Computed values

TmCuAs2 [I4/mmm, #139] by DFT-r2SCAN => formation enthalpy -0.89 eV/atom
LiMg2F5 [Pmn2_1, #31] by DFT-r2SCAN => formation enthalpy -3.65 eV/atom
BaCN2 [Pnnm] by DFT-r2SCAN => formation enthalpy -0.94 eV/atom [experimental value: BaCN2 (phase not stated): formation enthalpy = -266.9 kJ/mol]
SmNiBC [P4/nmm, #129] by DFT-r2SCAN => formation enthalpy -0.52 eV/atom